r2SCAN run on Hf3ZrNb2N6 [#187], neutral nitrogen vacancy (next to 3 Hf and 3 Nb), relative to the pure elements, supercell of 48 atoms (remark: doubtful) finished: ΔE_f = 3.14 eV
SCAN+rVV10 run on wurtzite GaN [#186], gallium-site tellurium, 1 of 18 replaced finished: total spin moment per cell = 0.934 Bohr magnetons, largest single-site spin moment (m_max) = 0.221 Bohr magnetons
HSEsol run on ScCuO2, (11-20)-oriented slab, ≈10-Å-thick layer finished: ionisation energy = 4.99 eV
r²SCAN+D3(BJ) run on Sc6In2O (111) surface [#225], film thickness 20.5 Å finished: surface energy γ = 1.54 J m⁻²
r²SCAN+rVV10 run on CaNi4O8 [R-3m], N substituting for O (site 1 of 2), 1 in 16 finished: total spin moment per cell = 3 Bohr magnetons, largest single-site spin moment (m_max) = 1.637 Bohr magnetons
r²SCAN+D3(BJ) run on Y2CI2 [#166] finished: a-axis lattice constant = 3.858 Å, lattice parameter c = 31.40 Å
PBEsol run on Y2Cu2GeSn (11-20) surface [#156], film thickness 6.5 Å finished: surface energy γ = 1.50 J m⁻²
PBEsol run on TiRh6Al5 [#65], neutral aluminum vacancy (site 1 of 3), relative to the pure elements, supercell of 36 atoms finished: ΔE_f = 2.19 eV